Calculated properties

When MgO6Pd3 (Cmmm) is calculated with r²SCAN+rVV10, the density is 6.72 g/cm³, the energy above competing phases is -46 meV/atom and the cohesive energy is 4.31 eV/atom.
When BiDy2LaO4TeTh (P4mm) is calculated with HSE06, the density is 8.90 g/cm³ and the energy above competing phases is 72 meV/atom.
When tolovkite (IrSSb) (P213) is calculated with r²SCAN+rVV10, the density is 10.37 g/cm³, the energy above competing phases is -119 meV/atom and the cohesive energy is 5.09 eV/atom. Measurements on it find a density of 10.5 g/cm³ (tolovkite).
We ran r2SCAN on NiOs5W4 (Amm2) and found that its density is 20.04 g/cm³, its energy above competing phases is 105 meV/atom, its cohesive energy is 7.61 eV/atom and its states at Fermi level is 0.76 per eV per atom.
When Ba4FeO12Sb2Sr (I4/mmm) is calculated with r²SCAN+U, the density is 6.25 g/cm³.
When Tb7HfS12 (Pnnm) is calculated with r²SCAN+rVV10, the density is 6.55 g/cm³, the energy above competing phases is 18 meV/atom and the states at Fermi level is 0.10 per eV per atom.
When delafossite AgCoO2 (R-3m) is calculated with r²SCAN+U, the density is 7.57 g/cm³ and the energy above competing phases is -84 meV/atom.
We ran r²SCAN+U on AlIr5O24V6 (C2/m) and found that its density is 6.42 g/cm³ and its energy above competing phases is 60 meV/atom.
We ran r2SCAN on delta-O3W and found that its density is 7.19 g/cm³, its energy above competing phases is -49 meV/atom and its cohesive energy is 6.44 eV/atom. In experiments on it, the density is 7.16 g/cm³ (triclinic) and the cohesive energy is 6.3084 eV per atom (triclinic, 0 K).
We ran r2SCAN on CdGa2Li4 (R-3m) and found that its density is 4.21 g/cm³, its cohesive energy is 2.16 eV/atom and its states at Fermi level is 0.167 per eV per atom.
When beta-V2O5 (P21/m) is calculated with r²SCAN+U+rVV10, the density is 3.87 g/cm³ and the energy above competing phases is 16 meV/atom. Measurements on V2O5 (Pmmn) find a density of 3.352 g/cm³ (295.75 K, pyknometry).
When Cl6Ge3H2Se3Si4 (P21/c) is calculated with r²SCAN+rVV10, the density is 2.87 g/cm³ and the cohesive energy is 3.59 eV/atom.